Computed values

Crystal  Symmetry  System  Theory  Result
WFeCu₂Sb₂  P4mm, no. 99  uniaxial strain ∥ [110]: +4.5%  PBEsol  lattice parameter a 3.700 angstrom; lattice parameter c 7.122 angstrom; D_calc 10.40 g/cm3; average nearest-neighbour interatomic distance 2.559 angstrom; minimum first-shell distance around Cu 2.491 angstrom; longest Cu bond length in the first coordination shell 2.670 angstrom
K₂AgAs  P6₃/mmc, no. 194  -  PBEsol  E_f -0.25 eV/atom